[r²SCAN+rVV10] Bi2Se4Zn (C2/m, #12): K/G = 2.40, longitudinal sound velocity = 2.79 km s⁻¹, transverse elastic wave velocity v_t = 1.44 km s⁻¹, mean sound velocity v_m = 1.62 km s⁻¹, Θ_D = 162 K, amorphous limit of the lattice thermal conductivity = 0.36 W/m·K
[r2SCAN meta-GGA] CaLa2O6Ti (P2_1/c, #14): energy separation between the two highest valence bands = 0.00 eV